Simulation summary

According to PBEsol on HSE06 geometries, a nitrogen vacancy defect adjacent to substitutional germanium on the aluminum site in wurtzite AlN (charge +1, spin 1/2, about Cs symmetry, nucleus: Al with 3 N at 1.86 to 1.87 Å, 3.14 Å from the atom with the most spin) has a ²⁷Al nuclear quadrupole coupling constant (NQCC) of 17.2 MHz and a net unpaired spin inside the atomic Voronoi polyhedron of 0.114 electrons.